First-principles data

compound	space group	functional	formation energy [eV/atom]
In4PSb3	I-42m, No. 121	PBEsol	-0.1